Calculated properties

According to LAK, a substitutional bismuth impurity at the tin site (BiSn) in SnGe7 [#156] (1 out of 4) has a calculated E_gap (HOMO-LUMO) of 0.000 eV.
According to r2SCAN, a neutral Si vacancy (next to 2 Ge, 3 Si and 5 Ti) in Ti2GeSi3 [C2] (36-atom cell) has an electronic density of states near the Fermi level (within about 0.4 eV) of 0.415 states/eV per atom.
At the PBEsol level, a (001) film of RhCo (about 8 Å thick ({10-11} on the underlying hexagonal axes)) shows an electron work function of 4.91 eV.
According to HSE03, ScInAl2O6 [#146] has a calculated band gap E_g of 4.72 eV.